Simulation summary

MgPd2In2 (P4/mbm) / r²SCAN / unscreened Drude plasma frequency ħω_p: 5.36 eV / lowest of the three principal unscreened plasma energies: 4.91 eV / lowest plasmon energy: 10.54 eV / plasmonic figure of merit −ε′/ε″ at 633 nm: 0.22 / solar absorptance of an opaque sample: 35 % / fraction of daylight transmitted by a 10-nm-thick film: 17 %
SrIrGe2 (strontium iridium germanide) (Cmcm) / r²SCAN / unscreened Drude plasma frequency ħω_p: 4.35 eV / lowest of the three principal unscreened plasma energies: 3.20 eV / lowest plasmon energy: 15.17 eV / plasmonic figure of merit −ε′/ε″ at 633 nm: 0.01 / solar absorptance of an opaque sample: 49 % / fraction of daylight transmitted by a 10-nm-thick film: 40 %
Ba2Pd6AuSb (barium palladium gold antimonide) (C2/m) / r²SCAN / unscreened Drude plasma frequency ħω_p: 2.57 eV / lowest of the three principal unscreened plasma energies: 2.07 eV / solar absorptance of an opaque sample: 47 % / fraction of daylight transmitted by a 10-nm-thick film: 25 % / width of the hyperbolic frequency range: 0.00 eV / average interband ε₂ between 800 and 2500 nm: 25
Pd5Te7 (palladium telluride) (C2/m) / r²SCAN / unscreened Drude plasma frequency ħω_p: 3.34 eV / lowest of the three principal unscreened plasma energies: 2.84 eV / lowest plasmon energy: 17.03 eV / plasmonic figure of merit −ε′/ε″ at 633 nm: 0.75 / solar absorptance of an opaque sample: 31 % / fraction of daylight transmitted by a 10-nm-thick film: 26 %
Ag-Ga-Sn compound AgGa4Sn (C2/m) / r²SCAN / unscreened Drude plasma frequency ħω_p: 6.54 eV / lowest of the three principal unscreened plasma energies: 5.80 eV / lowest plasmon energy: 13.26 eV / plasmonic figure of merit −ε′/ε″ at 633 nm: 1.0 / solar absorptance of an opaque sample: 20 % / fraction of daylight transmitted by a 10-nm-thick film: 12 %
W-Ni-Ir compound WNi2Ir2 (C2/m) / r²SCAN / unscreened Drude plasma frequency ħω_p: 4.49 eV / lowest of the three principal unscreened plasma energies: 4.08 eV / solar absorptance of an opaque sample: 36 % / fraction of daylight transmitted by a 10-nm-thick film: 13 % / width of the hyperbolic frequency range: 0.00 eV / average interband ε₂ between 800 and 2500 nm: 51
Ba-Ag-In compound BaAg4In2 (I4/mcm) / r²SCAN / unscreened Drude plasma frequency ħω_p: 4.97 eV / lowest of the three principal unscreened plasma energies: 4.68 eV / lowest plasmon energy: 8.83 eV / plasmonic figure of merit −ε′/ε″ at 633 nm: 0.13 / solar absorptance of an opaque sample: 36 % / fraction of daylight transmitted by a 10-nm-thick film: 28 %
La-Pt-Ag compound La2Pt15Ag2 (R-3m) / r²SCAN / unscreened Drude plasma frequency ħω_p: 3.70 eV / lowest of the three principal unscreened plasma energies: 3.43 eV / plasmonic figure of merit −ε′/ε″ at 633 nm: 0.34 / solar absorptance of an opaque sample: 34 % / fraction of daylight transmitted by a 10-nm-thick film: 22 % / width of the hyperbolic frequency range: 0.00 eV
Au3GaSi (gold gallium silicide) (Cmcm) / r²SCAN / unscreened Drude plasma frequency ħω_p: 4.12 eV / lowest of the three principal unscreened plasma energies: 3.11 eV / lowest plasmon energy: 9.19 eV / plasmonic figure of merit −ε′/ε″ at 633 nm: 0.07 / solar absorptance of an opaque sample: 45 % / fraction of daylight transmitted by a 10-nm-thick film: 33 %
AsNiO6Sr2 (Fm-3m) / r2SCAN+U / unscreened Drude plasma frequency ħω_p: 1.38 eV / lowest plasmon energy: 1.41 eV / optical transparency window width ΔE above the plasmon: 2.60 eV / solar absorptance of an opaque sample: 79 % / fraction of daylight transmitted by a 10-nm-thick film: 96 % / average interband ε₂ between 800 and 2500 nm: 5.1
La3Pd2Zn2Si4 (lanthanum palladium zinc silicide) (Immm) / r²SCAN / unscreened Drude plasma frequency ħω_p: 3.39 eV / lowest of the three principal unscreened plasma energies: 2.83 eV / lowest plasmon energy: 13.80 eV / solar absorptance of an opaque sample: 48 % / fraction of daylight transmitted by a 10-nm-thick film: 32 % / width of the hyperbolic frequency range: 0.00 eV
Sc5Pd2Ga5 (Immm) / r²SCAN / unscreened Drude plasma frequency ħω_p: 2.70 eV / lowest of the three principal unscreened plasma energies: 2.47 eV / lowest plasmon energy: 14.18 eV / solar absorptance of an opaque sample: 45 % / fraction of daylight transmitted by a 10-nm-thick film: 23 % / width of the hyperbolic frequency range: 0.00 eV
Ca-Ru-In compound Ca4RuIn (C2/c) / r²SCAN / unscreened Drude plasma frequency ħω_p: 2.44 eV / lowest of the three principal unscreened plasma energies: 1.45 eV / lowest plasmon energy: 9.55 eV / plasmonic figure of merit −ε′/ε″ at 633 nm: 0.32 / solar absorptance of an opaque sample: 42 % / fraction of daylight transmitted by a 10-nm-thick film: 35 %
BaAu3Si2 (barium gold silicide) (C2/m) / r²SCAN / unscreened Drude plasma frequency ħω_p: 3.33 eV / lowest of the three principal unscreened plasma energies: 2.91 eV / plasmonic figure of merit −ε′/ε″ at 633 nm: 0.07 / solar absorptance of an opaque sample: 49 % / fraction of daylight transmitted by a 10-nm-thick film: 30 % / width of the hyperbolic frequency range: 0.00 eV
Ba-Mg-Ag compound Ba5Mg4Ag (P4/mmm) / r²SCAN / unscreened Drude plasma frequency ħω_p: 3.58 eV / lowest of the three principal unscreened plasma energies: 3.19 eV / lowest plasmon energy: 8.47 eV / solar absorptance of an opaque sample: 43 % / fraction of daylight transmitted by a 10-nm-thick film: 34 % / width of the hyperbolic frequency range: 0.00 eV
Y-Mg-Pd-Sn compound YMg2Pd4Sn (R-3m) / r²SCAN / unscreened Drude plasma frequency ħω_p: 4.64 eV / lowest of the three principal unscreened plasma energies: 3.74 eV / lowest plasmon energy: 12.84 eV / plasmonic figure of merit −ε′/ε″ at 633 nm: 0.67 / solar absorptance of an opaque sample: 38 % / fraction of daylight transmitted by a 10-nm-thick film: 38 %
La-Sc-Zr-Pt compound La2ScZrPt2 (Ibam) / r²SCAN / unscreened Drude plasma frequency ħω_p: 3.50 eV / lowest of the three principal unscreened plasma energies: 3.23 eV / lowest plasmon energy: 12.01 eV / plasmonic figure of merit −ε′/ε″ at 633 nm: 0.05 / solar absorptance of an opaque sample: 45 % / fraction of daylight transmitted by a 10-nm-thick film: 26 %
BaSr2As6 (barium strontium arsenide) (Cmmm) / r2SCAN+rVV10 / unscreened Drude plasma frequency ħω_p: 4.14 eV / lowest of the three principal unscreened plasma energies: 2.92 eV / lowest plasmon energy: 12.58 eV / plasmonic figure of merit −ε′/ε″ at 633 nm: 0.15 / solar absorptance of an opaque sample: 52 % / fraction of daylight transmitted by a 10-nm-thick film: 50 %
Mg-Pd-Pt compound MgPd4Pt3 (C2/m) / r²SCAN / unscreened Drude plasma frequency ħω_p: 3.58 eV / lowest of the three principal unscreened plasma energies: 3.31 eV / lowest plasmon energy: 23.50 eV / plasmonic figure of merit −ε′/ε″ at 633 nm: 0.68 / solar absorptance of an opaque sample: 29 % / fraction of daylight transmitted by a 10-nm-thick film: 22 %
Mg2HfZr9 (P4/mmm) / r²SCAN / unscreened Drude plasma frequency ħω_p: 2.73 eV / lowest of the three principal unscreened plasma energies: 2.19 eV / lowest plasmon energy: 15.93 eV / plasmonic figure of merit −ε′/ε″ at 633 nm: 0.29 / solar absorptance of an opaque sample: 36 % / fraction of daylight transmitted by a 10-nm-thick film: 23 %
BCFeY (P4/nmm) / r²SCAN / unscreened Drude plasma frequency ħω_p: 3.43 eV / lowest of the three principal unscreened plasma energies: 3.25 eV / lowest plasmon energy: 18.34 eV / solar absorptance of an opaque sample: 51 % / fraction of daylight transmitted by a 10-nm-thick film: 30 % / width of the hyperbolic frequency range: 0.00 eV
Sc8P3NS3 (R-3m) / r²SCAN / unscreened Drude plasma frequency ħω_p: 2.96 eV / lowest of the three principal unscreened plasma energies: 2.74 eV / lowest plasmon energy: 18.07 eV / solar absorptance of an opaque sample: 57 % / fraction of daylight transmitted by a 10-nm-thick film: 57 % / width of the hyperbolic frequency range: 0.00 eV
Mg-Ga-Al compound MgGaAl (F-43m) / r²SCAN / unscreened Drude plasma frequency ħω_p: 3.74 eV / lowest plasmon energy: 0.91 eV / optical transparency window width ΔE above the plasmon: 0.00 eV / solar absorptance of an opaque sample: 44 % / fraction of daylight transmitted by a 10-nm-thick film: 8 % / average interband ε₂ between 800 and 2500 nm: 4.8
MgHfNiIr (F-43m) / r²SCAN / unscreened Drude plasma frequency ħω_p: 5.49 eV / lowest plasmon energy: 14.81 eV / plasmonic figure of merit −ε′/ε″ at 633 nm: 0.24 / solar absorptance of an opaque sample: 41 % / fraction of daylight transmitted by a 10-nm-thick film: 44 % / average interband ε₂ between 800 and 2500 nm: 35
Sr-Ir-In-Sn compound Sr2Ir4InSn3 (P-4m2) / r²SCAN / unscreened Drude plasma frequency ħω_p: 3.60 eV / lowest of the three principal unscreened plasma energies: 2.80 eV / lowest plasmon energy: 12.75 eV / plasmonic figure of merit −ε′/ε″ at 633 nm: 0.22 / solar absorptance of an opaque sample: 41 % / fraction of daylight transmitted by a 10-nm-thick film: 29 %
ZnZrTe2 (zinc zirconium telluride) (Amm2) / r²SCAN / unscreened Drude plasma frequency ħω_p: 1.51 eV / lowest of the three principal unscreened plasma energies: 1.28 eV / lowest plasmon energy: 16.78 eV / solar absorptance of an opaque sample: 55 % / fraction of daylight transmitted by a 10-nm-thick film: 35 % / width of the hyperbolic frequency range: 0.00 eV
Y6RuIr5 (Immm) / r²SCAN / unscreened Drude plasma frequency ħω_p: 4.65 eV / lowest of the three principal unscreened plasma energies: 4.38 eV / lowest plasmon energy: 11.24 eV / plasmonic figure of merit −ε′/ε″ at 633 nm: 0.90 / solar absorptance of an opaque sample: 36 % / fraction of daylight transmitted by a 10-nm-thick film: 47 %
Ni-Zn-Al compound Ni4ZnAl3 (P4/mmm) / r²SCAN / unscreened Drude plasma frequency ħω_p: 6.48 eV / lowest of the three principal unscreened plasma energies: 5.99 eV / lowest plasmon energy: 17.80 eV / plasmonic figure of merit −ε′/ε″ at 633 nm: 0.31 / solar absorptance of an opaque sample: 37 % / fraction of daylight transmitted by a 10-nm-thick film: 44 %
CaRh4P3 (calcium rhodium phosphide) (P4/mmm) / r²SCAN / unscreened Drude plasma frequency ħω_p: 3.47 eV / lowest plasmon energy: 20.35 eV / solar absorptance of an opaque sample: 46 % / fraction of daylight transmitted by a 10-nm-thick film: 22 % / width of the hyperbolic frequency range: 0.00 eV / average interband ε₂ between 800 and 2500 nm: 30
Hf-Mo-Zn compound Hf3MoZn2 (Cmmm) / r²SCAN / unscreened Drude plasma frequency ħω_p: 2.77 eV / lowest of the three principal unscreened plasma energies: 2.28 eV / lowest plasmon energy: 14.83 eV / solar absorptance of an opaque sample: 46 % / fraction of daylight transmitted by a 10-nm-thick film: 22 % / width of the hyperbolic frequency range: 0.00 eV
Y-Ni-Pb compound YNiPb (Pnma) / r²SCAN / unscreened Drude plasma frequency ħω_p: 3.55 eV / lowest of the three principal unscreened plasma energies: 3.20 eV / lowest plasmon energy: 13.95 eV / solar absorptance of an opaque sample: 50 % / fraction of daylight transmitted by a 10-nm-thick film: 31 % / width of the hyperbolic frequency range: 0.00 eV
V-Cr-Mn compound VCr4Mn5 (P4/mmm) / r²SCAN / unscreened Drude plasma frequency ħω_p: 4.76 eV / lowest of the three principal unscreened plasma energies: 4.37 eV / lowest plasmon energy: 15.20 eV / solar absorptance of an opaque sample: 51 % / fraction of daylight transmitted by a 10-nm-thick film: 33 % / width of the hyperbolic frequency range: 0.00 eV